monoclinic HfO₂ (space group P2₁/c, monoclinic), defect pair of La replacing Hf and an interstitial Cu atom, charge -1, spin 1/2, about C1 symmetry, nucleus: Cu with 3 O at 1.94 to 2.23 Å and 4 Hf at 2.59 to 2.77 Å, part of the defect and with the most spin; PBEsol on HSE06 geometries (remark: transition-metal guests' couplings missed their lab check; this charge is never the stable one; the orbital term is left out, and may be large); anisotropic part (A∥ − A_iso)/2 of the ⁶³Cu hyperfine interaction: 37.6 MHz